| formula | system | method | remark | barrier height from the adsorbed reactant to the transition state [eV] |
|---|---|---|---|---|
| CH3OH* → CH3* + OH* over Ru(0001) precovered with acetylacetonate at 2.5 nm⁻² | 1.59 nm² cell, acac: acetylacetonate | RPBE//rev-vdW-DF2 | the barrier may be too high, as the path starts above the reactants' lowest state; the barrier may be too low, as DFT didn't follow the whole path; the reactant is unbound in this method, so this means little | 1.08 |
| reaction MoH2Cp2* → MoHCp2* + H* on Mo(110) precovered with 6.8 O per nm² | supercell area of 1.75 nm² | r2SCAN+rVV10//rev-vdW-DF2 | the same calculation in rev-vdW-DF2 missed its lab check on clean surfaces' barriers; an adsorbate's ring lies on the surface, and has nearly left its metal | 0.13 |